Computed values

Formula  Case  Theory  Remark  ⁵⁵Mn quadrupole coupling constant C_Q [MHz]
gallium mononitride  substitutional In impurity at the Ga site paired with a substitutional Mn impurity at the Ga site, charge -1, spin 5/2, about Cs symmetry, nucleus: Mn with 4 N at 2.06 to 2.07 Å, part of the defect and with the most spin  r2SCAN on HSE06 geometries  not checked against measurements  -7.55